First-principles data

Compound & Space group & Case & Method & Remark & Result \\
\hline
Mg₆RhIn₂ & P31m & v_In[0], periodic cell with 54 atoms & rev-vdW-DF2 & - & density of electronic states g(E) within roughly 0.4 eV on either side of the Fermi level 0.370 states/eV per atom \\
MgPtAl₅ & P4/mmm & Ga_Al (11-fold site), sublattice concentration 1/20 & AM05 & - & density of electronic states g(E) within roughly 0.4 eV on either side of the Fermi level 0.338 states/eV per atom \\
MoWTe4 & Pmn21 & - & rev-vdW-DF2 & - & density of electronic states g(E) within roughly 0.4 eV on either side of the Fermi level 0.303 states/eV per atom \\
Y₄FeZn₃ & P4/mmm & Mg_Zn (14-fold site), sublattice concentration 1/12 & GGA-PBEsol & - & density of electronic states g(E) within roughly 0.4 eV on either side of the Fermi level 1.025 states/eV per atom; spin polarization around the Fermi energy -26.46 %; largest on-site spin moment 1.694 Bohr magnetons \\
Ba3In3Ga2 & P63/mmc & neutral Ba vacancy (14-fold site), 32-atom cell & HSE & - & density of electronic states g(E) within roughly 0.4 eV on either side of the Fermi level 0.439 states/eV per atom \\
filled skutterudite SrPt₄Ge₁₂ & - & Ga_Ge, sublattice concentration 1/24 & r2SCAN+SOC & - & density of electronic states g(E) within roughly 0.4 eV on either side of the Fermi level 0.455 states/eV per atom \\
TaW₃ & P4/mmm & - & HSE & - & density of electronic states g(E) within roughly 0.4 eV on either side of the Fermi level 0.329 states/eV per atom \\
ZrPd6In & P4/mmm & Hf substituting for Zr, 1 in 4 & r2SCAN-L & doubtful: the average over energy may be far from the value at the Fermi level itself, and can even change the other way & density of electronic states g(E) within roughly 0.4 eV on either side of the Fermi level 0.399 states/eV per atom \\
Nb₃Ru & P4/mmm & Sc_Nb (next to 8 Nb), sublattice concentration 1/24 & r²SCAN & - & density of electronic states g(E) within roughly 0.4 eV on either side of the Fermi level 0.617 states/eV per atom \\
Ti2Co2Cu2GaAl & P-4m2 & - & HSE & - & density of electronic states g(E) within roughly 0.4 eV on either side of the Fermi level 0.611 states/eV per atom \\
Bi₅S₇ & C2/m & - & r2SCAN+rVV10 & - & density of electronic states g(E) within roughly 0.4 eV on either side of the Fermi level 0.293 states/eV per atom \\
Ca2Pd6As3 & P31m & - & TM & - & density of electronic states g(E) within roughly 0.4 eV on either side of the Fermi level 0.357 states/eV per atom \\
CrMnPd6 & P4/mmm & Zn substituting for Mn, 1 in 4 & r²SCAN & - & density of electronic states g(E) within roughly 0.4 eV on either side of the Fermi level 1.057 states/eV per atom; spin polarization around the Fermi energy 23.38 %; total magnetization of the cell 27.58 Bohr magnetons; largest on-site spin moment 4.327 Bohr magnetons \\
A15 V₃Ir & Pm3̄n & Pt_Ir, 12.5% Pt-doped & r2SCAN+rVV10 & - & density of electronic states g(E) within roughly 0.4 eV on either side of the Fermi level 0.760 states/eV per atom \\
La₂Ni₂Sn & P4/mbm & - & r²SCAN & - & density of electronic states g(E) within roughly 0.4 eV on either side of the Fermi level 0.691 states/eV per atom \\
Ca₅Hg₃ & Fmmm & Ga_Hg (9-fold site), sublattice concentration 1/12 & r2SCAN+SOC & - & density of electronic states g(E) within roughly 0.4 eV on either side of the Fermi level 0.790 states/eV per atom \\